DFT results

r2SCAN meta-GGA run on PtCu6 (R-3m, No. 166), (0001) biaxial strain, ε = -3% (remark: doubtful: two programs disagree under PBEsol) finished: energy relative to the unstrained cell = 26.42 meV/atom